First-principles data

We ran r²SCAN on Li3Cr3Te4I4 (R3m) and found that its theoretical band-gap energy is 0.41 eV.